formula  space group  system  method  remark  result
Cs$_{2}$Fe$_{2}$TeI$_{7}$  P1  short dopant–dopant distance  r2SCANh  not the ground state  calculated largest E$_{g}$ near the Fermi energy 1.357 eV; calculated electronic gap between occupied and empty levels 1.357 eV; net spin magnetisation per cell 20 Bohr magnetons; largest local spin magnetic moment μ$_{spin}$ 3.846 Bohr magnetons
Ti$_{6}$CN  P-31c  neutral nitrogen on the carbon site, 48-atom host supercell, chemical potentials taken from the elemental phases  optPBE-vdW  doubtful: it includes the strain energy of another functional's geometry  formation energy -2.30 eV
NiAs-type aluminium arsenide  -  sulfur replacing arsenic, x_S = 5.56%  DFT-r2SCAN  doubtful  mean density of states in a window of roughly ±0.4 eV centred on E$_{F}$ 0.104 states/eV per atom
Y6ZnTe2  P-62m  neutral Zn-on-Te antisite, 27-atom cell, from the pure elements  SCAN+rVV10  doubtful: it includes the strain energy of another functional's geometry  formation energy 2.68 eV
HfZrN  P3m1  -  DFT-PBEsol  -  calculated energy band gap 0.00 eV
Ta$_{2}$PtAl$_{3}$  R-3m  neutral tantalum-site vacancy, 24 atoms per supercell  rev-vdW-DF2  -  mean density of states in a window of roughly ±0.4 eV centred on E$_{F}$ 0.500 states/eV per atom
K2NiF4-type calcium orthosilicate  I4/mmm  ruthenium replacing silicon, site fraction 1/5  r2SCAN+rVV10  -  net spin magnetisation per cell 2 Bohr magnetons; largest local spin magnetic moment μ$_{spin}$ 1.172 Bohr magnetons
CdHgSSe  Pm  Zn substituting for Cd (site 1 of 2), 1 in 8  SevenNet-0 (machine-learned potential)  -  substitution energy -0.20 eV
Ba$_{2}$ScPd$_{4}$Sb$_{3}$  C222  lanthanum replacing barium, site fraction 1/6  OFR2  -  mean density of states in a window of roughly ±0.4 eV centred on E$_{F}$ 0.565 states/eV per atom
Li$_{2}$TaNbO$_{6}$  Pmm2  sulfur replacing oxygen (next to 1 Nb), site fraction 1/18  DFT-HSE06  -  calculated largest E$_{g}$ near the Fermi energy 2.259 eV; calculated electronic gap between occupied and empty levels 2.259 eV
CaMgIn  P4/nmm  (100) surface, 4.4 Å film  DFT-PBEsol  -  E$_{vac}$ − E$_{F}$ 3.29 eV
ScBr$_{2}$I  C2/m  2D sheet, 2 ML  HSE06+D3  -  calculated min. direct gap 3.878 eV